Simulation summary

RbLaF4 (space group R-3m), biaxial ε_∥ = +1.6%, (0001) plane by PBE0@PBE (remark: doubtful: the result may have an error that comes from the set-up or the analysis) -> calculated band-gap energy 11.6 eV